Calculated properties

We ran r2SCAN on H₄NdZr (#123) (remark: 4f moments left out) and found that its net magnetic moment μ is 0.00 μ_B/atom.

We ran r2SCAN on cesium perbromate (#141) and found that its net magnetic moment μ is 0.00 μ_B/atom.